Computed values

Mn3Br5 (space group P2_1/m, no. 11) by r2SCAN+U → density 4.06 g/cm³, energy above the lowest-energy combination of other phases 84 meV per atom
LiB6C (space group Amm2, no. 38) by GGA-PBE → density 2.33 g/cm³, crystal binding energy relative to isolated atoms 6.12 eV/atom
Ba2LaNbO6 (space group C2/m) by r²SCAN → density 6.18 g/cm³, crystal binding energy relative to isolated atoms 6.44 eV/atom
SrMn2O4 (space group P2/c) by r2SCAN+U+rVV10 → density 4.69 g/cm³, energy above the lowest-energy combination of other phases 41 meV per atom